{"compound": "reaction MoHCp2* → MoCp2* + H* on Mo/N-terminated β-Mo2N(001)", "method": "rev-vdW-DF2", "molybdenum-hydrogen distance in the activated complex (bond being broken) [Å]": 2.79, "magnitude of the TS imaginary frequency with the slab atoms held fixed [cm⁻¹]": 227, "Bader charge on the adsorbate in the transition state (net) [e]": -1.14, "ZPE(TS) − ZPE(reactant state) [eV]": -0.06}